r2SCAN+D3(BJ) gives a 2D form of magnesium gallium sulfide Mg2Ga2S5 (two stacked monolayers, same orientation, sulfur above deeper-lying sulfur) a calculated band gap of 1.88 eV.

DFT-LDA gives hexagonal close-packed Pd a density of states within about 0.4 eV of the Fermi level of 1.942 states/eV per atom.

r2SCAN meta-GGA predicts that the Ce-Pt compound CePt4 [#139] has a volume of 18.4 Å³/atom.

HLE17 gives the lanthanum selenide La2Se3 [#11] an onset of strong absorption (10 per μm) of 1.522 eV, a reflectance at 589 nm of 27.89 %, a refractive index at 589 nm of 2.731, an extinction coefficient at 589 nm of 1.109, a refractive index at 193 nm of 2.078 and an extinction coefficient at 193 nm of 1.915.

OFR2 gives the Mg-Y-Al compound MgY3Al2 [#123] a density of states within about 0.4 eV of the Fermi level of 0.588 states/eV per atom.

MACE-MPA-0 (machine-learned potential) gives SrLi2O2 [I41/amd] a formation energy of -2.10 eV/atom.

GGA-PBEsol predicts that AlCoFeGaNi2Ti2 [#25] (1/1 superlattice) has a density of 7.285 g/cm³, a mean distance to the nearest neighbour of 2.501 Å, a lattice constant a of 4.078 Å, a lattice constant b of 4.079 Å, a lattice constant c of 5.818 Å and a mean distance from Co to its 8 nearest neighbours of 2.504 Å.

SOGGA predicts that the Fe-Ni-Zn-Cd compound FeNiZn4Cd2 [#123] has a calculated band gap of 0.00 eV.

r2SCAN meta-GGA predicts that La2NORh4Si4 [#129] (2/2 superlattice) has a volume of 15.9 Å³/atom.

r2SCAN meta-GGA predicts that In2SeS [P4/nmm] (2 + 2 superlattice) has a volume of 23.8 Å³/atom.

r2SCAN meta-GGA gives Sr4RhAu [P4/mmm] (1 + 1 superlattice) a formation energy of -0.38 eV/atom.

DFT-LDA predicts that WZ AsIn has a bulk modulus of 61 GPa. Experimentally, AsIn (zincblende, F-43m) has a bulk modulus of 60 GPa.

SevenNet-l3i5 (machine-learned potential) gives B2 VRu [Pm-3m] a formation energy of -0.23 eV/atom.

r2SCAN meta-GGA predicts that Ba4ZnCd [P4/mmm] (1 + 1 superlattice) has a volume of 45.6 Å³/atom.

GGA-PBEsol gives As2CCsK [#12] (2/2 superlattice) (remark: doubtful) an electron effective mass of 1.02 m_e.

r2SCAN meta-GGA predicts that CuNiAlB2 [Cmmm] (1 + 1 superlattice) has a formation energy of 0.02 eV/atom.